hybrid DFT (HSE06) run on orthorhombic Sn(PO4)F [Pnma] finished: calculated minimum direct band gap = 5.07 eV